DFT results

[rev-vdW-DF2//r²SCAN+rVV10] OH-terminated α-cristobalite SiO2(101) with 4.9 OH nm⁻² as single silanols, reaction O-InMe2* + OH → O-InMe(OH)* + Me (ligand's substitution by a radical; following O-H* + InMe3 → O-InMe2* + CH4; the grafted In is bonded to one O and one OH of the surface), 1.63 nm² cell (remark: not checked against measurements): ΔE from infinitely separated reactants to infinitely separated products = -1.30 eV, final-state energy with the by-product desorbed, referenced to the isolated reactants (best site found) = -1.49 eV, ΔE (separated reactants → adsorbed products, before desorption) = -1.60 eV, energy change on desorption of the product molecule (adsorbed → gas) = 0.30 eV
[rev-vdW-DF2] (0001)-oriented α-Al2O3 with a hydroxylated surface (15.3 bridging OH sites/nm²), band of the twist of CH2 bonded to two C (the lower in wavenumber of 2 such; one mode per cell) at the reacting site after the step Ru(chd)(CO)3 → Ru(chd)(CO)2* + CO (chd = 1,3-cyclohexadiene), 1.4 nm² cell (remark: not checked against measurements; the product may have lower forms): infrared intensity per cell for polarization perpendicular to the surface = 3.2 km/mol